Calculated properties

Task: estimate the r2SCAN shifted to the HSE06 gap result for Na2Cr2AsS6 in C2/m.
Answer: refractive index approximately perpendicular to (001) at a wavelength of 589 nm 2.75, RI at 589 nm (vibration direction 3° from a) 3.55 and real part of the refractive index for E ∥ b at 589 nm 3.55

Task: estimate the r2SCAN shifted to the HSE06 gap result for Ca2P6O17 in P2_1.
Answer: real part of the refractive index for E ∥ b at 589 nm 1.51, refractive index (589 nm, 10° from c) 1.51 and RI at 589 nm (vibration direction 11° from a) 1.54
As measured, Ca2P6O17 (phase not stated) has a refractive index of 1.511 (at 589 nm, middle principal value).

Task: estimate the r2SCAN shifted to the HSE06 gap result for Na2Ru3O8 in C2/m.
Answer: refractive index (589 nm, 8° from c) 2.32, refractive index at 589 nm nearly normal to the bc plane 2.44 and real part of the refractive index for E ∥ b at 589 nm 3.76

Task: estimate the r2SCAN+U shifted to the HSE06 gap result for Ca3Cr2Si4O14 in C2/c.
Answer: RI at 589 nm (vibration direction 17° from a) 1.75, real part of the refractive index for E ∥ b at 589 nm 1.76 and refractive index (589 nm, 17° from c) 1.79